Simulation summary

| Formula | Symmetry | Functional | Remark | top zone-centre optical mode [cm⁻¹] |
|---|---|---|---|---|
| PtSrGe₃ | No. 107 | SevenNet-0 (machine-learned potential) | without LO-TO splitting | 192 |